{"formula": "Mo₂PoO₈", "sg": "P3m1", "xc": "r²SCAN+D4", "energy of formation [eV/atom]": -1.81}
{"formula": "ScGaAl₃", "sg": "Cmmm", "xc": "r2SCAN", "energy of formation [eV/atom]": -0.37}
{"formula": "WMo₂Te₂O₁₅", "sg": "Cc", "xc": "r2SCAN", "energy of formation [eV/atom]": -1.65}
{"formula": "Ca₂ThP₂Br₂", "sg": "R3̄m", "xc": "r²SCAN+rVV10", "energy of formation [eV/atom]": -1.91}
{"formula": "TbRu₂CP", "sg": "Cmcm", "xc": "r2SCAN", "energy of formation [eV/atom]": -0.79}
{"formula": "ordered AgBr₀.₅Cl₀.₅", "sg": "P4mm", "xc": "vdW-DF-cx", "energy of formation [eV/atom]": -0.34}
{"formula": "Lu(SeO₃)F", "sg": "P2₁/m", "xc": "r2SCAN", "energy of formation [eV/atom]": -2.54}
{"formula": "Cs2Rb3AgSb2", "sg": "R3m", "xc": "r²SCAN+rVV10", "energy of formation [eV/atom]": -0.53}